Calculated properties

We ran DFT-HSE06 on the (100) face of W6Ag (C2/m) (9.4-Å-thick slab) and found that its DOS within ~0.2 eV of EF is 0.578 states/eV per atom.
When a slab model of the (100) surface of CaPdBi (around 11 Å in thickness, indices relative to the ordered structure's axes, outermost Bi exchanged for In) is calculated with DFT (LDA), the DOS within ~0.2 eV of EF is 0.438 states/eV per atom.
When the (10-10) face of Sr2Cu3Al6 (P-62m) (20.1-Å-thick slab) is calculated with DFT-HSE06 (remark: doubtful), the DOS within ~0.2 eV of EF is 0.262 states/eV per atom.
We ran DFT-PBEsol on the (100) face of TaNb10 (C2/m) (16.2-Å-thick slab) and found that its DOS within ~0.2 eV of EF is 1.318 states/eV per atom.
When a slab model of the (110) surface of MgLaYAl (roughly 8 Å in thickness, outermost La sites occupied by Ce) is calculated with PBEsol+SOC, the DOS within ~0.2 eV of EF is 2.247 states/eV per atom, the maximum local spin moment is 0.865 Bohr magnetons and the magnitude of the largest atomic orbital magnetic moment is 0.926 Bohr magnetons.